Task: estimate the r2SCAN on r2SCAN+rVV10 geometries result for one NO molecule in amorphous SiO2 (remark: not checked against measurements; a learned potential made the glass; the search can miss sites where the gas takes an electron or reacts).
Answer: energy of solution at the energetically preferred site (w.r.t. the free gas, negative means bound, median of 5 model cells) -0.12 eV

Q: What does r2SCAN on r2SCAN+rVV10 geometries give for one NH3 molecule in organosilicate glass (SiCOH) with two methyl groups to three Si (modelled as Si27C18O45H54) (remark: not checked against measurements; the glass is a bond-switching model)?
A: The energy of solution at the energetically preferred site (w.r.t. the free gas, negative means bound, median of 5 model cells) is -0.21 eV.

Task: estimate the rev-vdW-DF2 on r2SCAN+rVV10 geometries result for one H2O molecule in a-SiBCN (8 at.% H, Si$_{28}$B$_{24}$N$_{54}$C$_{8}$H$_{10}$ supercell) (remark: not checked against measurements; the glass is a bond-switching model; for the intact gas, which may also react with the glass).
Answer: energy of solution at the energetically preferred site (w.r.t. the free gas, negative means bound, median of 5 model cells) -0.84 eV

Q: What does r2SCAN+rVV10 give for one H2O molecule in a-Si$_{4}$O$_{5}$N$_{2}$ (remark: not checked against measurements; a learned potential made the glass; for the intact gas, which may also react with the glass)?
A: The energy of solution at the energetically preferred site (w.r.t. the free gas, negative means bound, median of 5 model cells) is -0.70 eV and the E$_{sol}$ + ΔZPE (lowest-energy site, free-gas reference, negative if bound, median of 5 cells) is -0.60 eV.

Task: estimate the r2SCAN+rVV10 result for one HCl molecule in phosphosilicate glass with one P to eight Si (modelled as Si32P4O74) (remark: not checked against measurements; the glass is a bond-switching model; for the intact gas, which may also react with the glass).
Answer: energy of solution at the energetically preferred site (w.r.t. the free gas, negative means bound, median of 5 model cells) -0.47 eV and E$_{sol}$ + ΔZPE (lowest-energy site, free-gas reference, negative if bound, median of 5 cells) -0.42 eV

Q: What does rev-vdW-DF2 on r2SCAN+rVV10 geometries give for one NH3 molecule in sp²-bonded amorphous BN (remark: not checked against measurements; the glass is a bond-switching model; for the intact gas, which may also react with the glass; in some cells counted from a lower form of the glass)?
A: The energy of solution at the energetically preferred site (w.r.t. the free gas, negative means bound, median of 5 model cells) is -1.64 eV.